Compound  System  Functional  Remark  Zinc-67 quadrupolar coupling C_Q [MHz]
a-InGaZnO4 model prepared by cooling at 270 K/ps  Zn atom (bonded to 4 O; 2.86 Å from the defect) at interstitial H (charge -1; as a hydroxyl; nearest metals Zn at 2.4 Å, Zn at 2.5 Å, Ga at 2.5 Å, Zn at 2.9 Å and Zn at 3.1 Å)  LAK on r2SCAN geometries  such values missed their lab check; a learned potential made the glass; metals trap two of the electrons, and in HSE06 such forms are almost never as stable as charge +1  -23.9